Calculated properties

orthorhombic Zn6TiLu5 in Immm, on the lattice of Y5TiZn6 by HSE06 hybrid DFT => computed energy band gap 0.00 eV